DFT results

* CeRb3F6 (Fm-3m): r2SCAN+U electric field gradient (EFG) V_zz at cerium nuclei 0.00 ×10²¹ V/m², electric field gradient (EFG) V_zz at fluorine nuclei -1.65 ×10²¹ V/m², fluorine electric field gradient (EFG) asymmetry parameter 0.00
* Ba2MgZrS5 (Cmc21): r2SCAN+rVV10 mean Bader atomic volume of barium 25.8 Å3, mean Bader atomic volume of magnesium 6.2 Å3, mean Bader atomic volume of zirconium 13.0 Å3, mean Bader atomic volume of sulfur 31.4 Å3
* Sm3OSF5 (Pm): r²SCAN hole mass along the b-axis 1.4 m₀, hole mass 5° off the c-axis 7.2 m₀, hole effective mass at 5° from the a* axis 27 m₀
* NbCu2KSe4 (Ama2): r2SCAN+rVV10 mean Bader charge on potassium atoms 0.86 e, mean Bader charge on copper atoms 0.34 e, mean Bader charge on niobium atoms 1.58 e, mean Bader charge on selenium atoms -0.78 e
* CoMgSc4 (F-43m): r²SCAN μ_Co -0.40 μ_B
* Cu4RuSc5 (P4/mmm): r²SCAN spectral reflectance R(λ) at 450 nm 36 %, spectral reflectance R(λ) at 550 nm 43 %, spectral reflectance R(λ) at 633 nm 45 %, spectral reflectance R(λ) at 650 nm 46 %
* AgC3O4N (Pbca): r²SCAN nitrogen 2p occupation number per atom 1.9, N 2p-band center vs. VBM (occupied states) -8.55 eV
* Al2ZnPt2 (P4/mbm): r²SCAN Pt 5d contribution to N(E_F) in states per eV per Pt atom 0.17, Zn 3d contribution to N(E_F) in states per eV per Zn atom 0.007, Al 3p contribution to N(E_F) in states per eV per Al atom 0.20
* AlMo5Nb6 (Immm): r²SCAN niobium 4d occupation number per atom 4.2, centre of gravity of the occupied Nb 4d states with respect to the Fermi energy -2.20 eV, molybdenum 4d occupation number per atom 5.3, centre of gravity of the occupied Mo 4d states with respect to the Fermi energy -2.08 eV, aluminum 3p occupation number per atom 2.2, centre of gravity of the occupied Al 3p states with respect to the Fermi energy -2.81 eV
* AgLaSe2 (P-421m): r2SCAN+rVV10 V/N 27.5 Å3/atom
* CaCu5-type Ir5Th: r²SCAN absorptive part of the interband relative permittivity at 3 eV 16, absorptive part of the interband relative permittivity at 5 eV 10
* Ga3ZnAg4Ca2 (P-4m2): r²SCAN worst-axis resistivity scaling figure of merit ρ_0 × λ 14.4 ×10⁻¹⁶ Ω m²
* FrRb2At3 (P-3m1): r2SCAN+rVV10 effective hole mass parallel to the ab plane 2.4 m₀, effective hole mass along the crystallographic c axis 2.7 m₀
* TiCuKSe3 (P21/m): r²SCAN electron effective mass 1.20 m₀
* Au2Pd8Ge (C2/m): r²SCAN (remark: metallic, and in good metals electrons carry most of the heat) ratio of bulk to shear moduli (K/G) 4.61, longitudinal speed of sound 4.07 km s⁻¹, shear wave velocity 1.67 km s⁻¹, average sound speed v_avg 1.89 km s⁻¹, Debye temperature θ_D 226 K, κ_ph,min 0.67 W/(m·K)
* HfCrB4 (Cmmm): r²SCAN total DOS at the Fermi energy calculated with SOC 0.24 per eV per atom, cohesion energy calculated with SO coupling 6.40 eV per atom
* GaCa5Br5 (C2/m): r2SCAN+rVV10 shifted to the HSE06 gap principal refractive index at 589 nm (axis nearly normal to the ab plane) 2.58, refractive index n_b at 589 nm 2.54, n (λ = 589 nm, E at 7° to a) 2.56
* Au2Pt (I4/mmm): r²SCAN real dielectric function ε_1(633 nm) -10, absorptive part ε_2 of the complex permittivity for 633 nm light 18
* Ce4SbTe3 (I4/mmm): r2SCAN+rVV10 abs(m_spin) on Ce (SOC) 1.11 μ_B, total spin moment M_spin with spin–orbit coupling (SOC) 4.81 μB per formula unit
* C15H14O3 (Pc): r2SCAN+rVV10 shortest C–H distance 1.08 Å, shortest C–O distance 1.24 Å, C–C nearest-neighbor distance 1.37 Å
* Ga5AgTi4 (P4/mmm): r²SCAN absorptive part of the interband relative permittivity at 0.5 eV 34, absorptive part of the interband relative permittivity at 0.75 eV 25, absorptive part of the interband relative permittivity at 1 eV 23, absorptive part of the interband relative permittivity at 1.25 eV 26, absorptive part of the interband relative permittivity at 1.5 eV 24, absorptive part of the interband relative permittivity at 2 eV 18
* Pd3NiAs2 (Ibam): r²SCAN unscreened plasma frequency 3.94 eV, RMS Fermi velocity 3.70 ×10⁵ m/s, ρ_0 × λ 13.1 ×10⁻¹⁶ Ω m², smallest principal plasma frequency 3.64 eV, max. plasma freq. 4.38 eV, product of resistivity and electron mean free path along the most favourable axis 11.8 ×10⁻¹⁶ Ω m²
* Pt2RhSi (C2/m): r²SCAN theoretical band gap 0.00 eV
* SnPdTi2 (I4/mmm): r²SCAN μ_Ti 0.87 μ_B, μ_Pd 0.08 μ_B, μ_Sn -0.03 μ_B
* Sn3SrBa (Cmcm): r²SCAN absorptive part of the interband relative permittivity at 3 eV 11, absorptive part of the interband relative permittivity at 5 eV 5.9
* Rh2YSi2 (I4/mmm): r²SCAN modulus of elasticity in shear 96.1 GPa, Young modulus 241 GPa, Poisson ratio 0.26, theoretical density 7.17 g/cm3, bulk modulus B 165 GPa, universal anisotropy index A^U 0.22
* ErAu (Cmcm): r²SCAN absorptive part of the interband relative permittivity at 0.5 eV 65, absorptive part of the interband relative permittivity at 0.75 eV 51, absorptive part of the interband relative permittivity at 1 eV 41, absorptive part of the interband relative permittivity at 1.25 eV 36, absorptive part of the interband relative permittivity at 1.5 eV 24, absorptive part of the interband relative permittivity at 2 eV 14
* InIrRhNb (I-4m2): r²SCAN real dielectric function ε_1(633 nm) 17, absorptive part ε_2 of the complex permittivity for 633 nm light 24
* LaInP2O8 (P-3): r2SCAN shifted to the HSE06 gap direct-transition absorption onset at α = 1 × 10⁴ cm⁻¹ 6.63 eV, theoretical absorption edge offset above E_g 0.35 eV, direct-transition absorption onset at α = 10 × 10⁴ cm⁻¹ 6.74 eV, α at 589 nm (direct transitions only) 0.00 per μm, limiting efficiency of a 0.5-micrometre-thick solar cell based on the direct absorption spectrum 0.0 %
* InPd4Ba2Ge (P-3m1): r²SCAN σ_abs/V for a small spherical nanoparticle in water at λ = 400–700 nm 30 μm²/μm³, σ_abs/V for a small spherical nanoparticle in water at λ = 700–1350 nm 6.0 μm²/μm³
* VSr2BaF8 (P2/m): r2SCAN+U conduction-band density-of-states effective mass 0.62 m₀, N_c at 300 K 1.2e+19 cm⁻³, energy offset of the next same-spin conduction band 0.82 eV, hole DOS effective mass 30 m₀, effective valence band density of states (300 K) 4.1e+21 cm⁻³, separation of the two highest valence bands in the VBM spin channel 0.19 eV
* Rb2Y2TeSe3 (P3m1): HSE theoretical lowest direct bandgap 2.91 eV, theoretical fundamental gap including spin–orbit effects 1.72 eV, theoretical direct gap E_g,dir with spin-orbit coupling included 2.66 eV